HSE06 (partly with r2SCAN force constants) + T-matrix and Boltzmann transport gives As on Zn's site in ZnTe (F-43m) (charge +1, no free-carrier scattering, 1e20 defects/cm³) (remark: the same calculation in r2SCAN missed its lab check on dopants that give free carriers; the defect's scattering is probably a little low; from a small supercell, whose images affect the defect strongly) a mean defect scattering rate of 0.5 THz phonons of 0.91 ns⁻¹, a mean defect scattering rate of 1 THz phonons of 52 ns⁻¹, a mean defect scattering rate of 1.5 THz phonons of 64 ns⁻¹ and a mean defect scattering rate of 2 THz phonons of 34 ns⁻¹.
r2SCAN + T-matrix and Boltzmann transport predicts that a substitutional B impurity at the P site (B_P) in zinc-blende InP (F-43m) (neutral charge state, spin moment 2 μ_B, defect density 1×10²⁰ cm⁻³) (remark: this method missed its lab check; leaves out scattering by the defect's spin or reorientation; rough, as its electronic state depends on the k-points; sensitive to a small gap between the defect's levels) has a mean defect scattering rate of 0.5 THz phonons of 0.99 ns⁻¹, a mean defect scattering rate of 1 THz phonons of 250 ns⁻¹, a mean defect scattering rate of 1.5 THz phonons of 51 ns⁻¹, a mean defect scattering rate of 2 THz phonons of 59 ns⁻¹ and a mean defect scattering rate of 3 THz phonons of 52 ns⁻¹.
PBEsol (partly with r2SCAN force constants) + T-matrix and Boltzmann transport gives an interstitial H atom (H_i) in ZnInGaO4 (R3m) (ordered host, 1×10²⁰ defects per cm³ in charge state +1, excluding free-carrier scattering) (remark: the same calculation in r2SCAN missed its lab check on dopants that give free carriers; the defect's scattering is probably a little low; the real, disordered material conducts heat much less well; rough, as an atom is too loosely held to be harmonic) a mean defect scattering rate of 1 THz phonons of 2.7 ns⁻¹ and a mean defect scattering rate of 1.5 THz phonons of 28 ns⁻¹.
PBEsol (partly with r2SCAN force constants) + T-matrix and Boltzmann transport gives Rh on C's site in 4H-SiC (P63mc) (4H polytype, quasi-cubic (k) C site, charge -1, Rh relaxed off the site, no free-carrier scattering, 1e20 defects/cm³) (remark: the same calculation in r2SCAN missed its lab check on dopants that give free carriers; the defect's scattering is probably a little low; from a small supercell, whose images affect the defect strongly) a mean defect scattering rate of 2 THz phonons of 1.7 ns⁻¹, a mean defect scattering rate of 3 THz phonons of 21 ns⁻¹, a mean defect scattering rate of 4 THz phonons of 420 ns⁻¹, a mean defect scattering rate of 6 THz phonons of 120 ns⁻¹, a mean defect scattering rate of 8 THz phonons of 120 ns⁻¹ and a mean defect scattering rate of 12 THz phonons of 140 ns⁻¹.
r2SCAN + T-matrix and Boltzmann transport predicts that Ce on Zn's site in wurtzite ZnO (P63mc) (charge +2, no free-carrier scattering, 1e20 defects/cm³) (remark: this method missed its lab check on dopants that give free carriers; the defect's scattering is probably a little low) has a mean defect scattering rate of 1.5 THz phonons of 150 ns⁻¹, a mean defect scattering rate of 2 THz phonons of 120 ns⁻¹, a mean defect scattering rate of 3 THz phonons of 77 ns⁻¹ and a mean defect scattering rate of 4 THz phonons of 61 ns⁻¹.